Q: What does r2SCAN+rVV10 give for tetragonal SrV2F12 [P-4m2, #115]?
A: The electron band mass is 6.90 mₑ.

Task: estimate the r2SCAN result for monoclinic MnNi3Ga [C2/c, #15].
Answer: resistivity × MFP, worst axis 37.5 ×10⁻¹⁶ Ω m²

Q: What does r2SCAN give for orthorhombic Hf3Fe [Immm, #71]?
A: The average Bader charge of Hf is 0.58 e and the average Bader charge of Fe is -1.73 e.

Q: What does r2SCAN give for tetragonal Sr2CaAg4Zn3 [P-4m2, #115]?
A: The cell volume per atom is 24 Å³/atom.

Q: What does r2SCAN+rVV10 give for orthorhombic RbNdHgTe3 [Cmcm, #63]?
A: The conduction-band density-of-states effective mass is 0.26 mₑ, the CB effective density of states at 300 K is 3.3e+18 per cm³, the splitting between the lowest and second-lowest conduction bands is 0.54 eV, the hole mass is 0.44 mₑ, the m_h* (DOS) is 0.66 mₑ and the effective density of states for holes at T = 300 K is 1.3e+19 per cm³.

Task: estimate the r2SCAN result for monoclinic La2Cu2Ga3 [C2/m, #12].
Answer: real relative permittivity (n² − k²) at 633 nm -2.1 and imaginary part of the dielectric function at 633 nm 21

Q: What does r2SCAN give for cubic PdPtZnGa [F-43m, #216]?
A: The E_form is -0.6 eV atom⁻¹.

Task: estimate the r2SCAN+rVV10 result for Y6SnGe2Te3 [C2/m].
Answer: ε″ (interband, 0.5 eV) 9.9, ε″ (interband, 0.75 eV) 11, ε″ (interband, 1 eV) 13, ε″ (interband, 1.25 eV) 14, ε″ (interband, 1.5 eV) 14 and ε″ (interband, 2 eV) 11

Q: What does r2SCAN give for LaYFe2Si4 [Pm]?
A: The DOS at the Fermi level is 0.39 per eV per atom.

Task: estimate the r2SCAN result for tetragonal Ba2SrGa2O6 [I4/mmm, #139].
Answer: average Bader charge of Ba 1.54 e, average Bader charge of Sr 1.60 e, average Bader charge of Ga 1.87 e and average Bader charge of O -1.40 e

Q: What does r2SCAN give for orthorhombic BaRh2In2 [Fddd, #70]?
A: The lightness in the CIE L*a*b* color space is 77, the CIELAB a* is 0.00, the CIELAB yellow-blue coordinate b* is 3 and the colour coordinate C* (CIELAB) is 3.

Q: What does r2SCAN give for cubic AuGaGe [F-43m, #216]?
A: The cell volume per atom is 20 Å³/atom.

Q: What does r2SCAN+rVV10 give for trigonal Mg2In2SeS4 [P-3m1, #164]?
A: The average Bader charge of Mg is 1.70 e, the average Bader charge of In is 1.31 e, the average Bader charge of Se is -1.62 e and the average Bader charge of S is -1.10 e.

Q: What does r2SCAN give for orthorhombic Sc5MgIn2 [Amm2, #38]?
A: The average Bader charge of Sc is 0.82 e, the average Bader charge of Mg is 1.11 e and the average Bader charge of In is -2.61 e.

Q: What does r2SCAN+rVV10 give for monoclinic Y6Sb3AsSe2 [C2/m, #12]?
A: The lightness in the CIE L*a*b* color space is 64, the CIELAB a* is 0.00, the CIELAB yellow-blue coordinate b* is -3 and the colour coordinate C* (CIELAB) is 3.

Task: estimate the r2SCAN result for orthorhombic BaCa2Zn4 [Immm, #71].
Answer: barium electric field gradient (V_zz) 6.80 ×10²¹ V/m², EFG asymmetry parameter η at the Ba site 0.44, magnitude of the Ba quadrupole coupling constant 38.8 MHz, highest pure quadrupole resonance frequency of barium 20.0 MHz, calcium electric field gradient (V_zz) 0.73 ×10²¹ V/m² and EFG asymmetry parameter η at the Ca site 0.53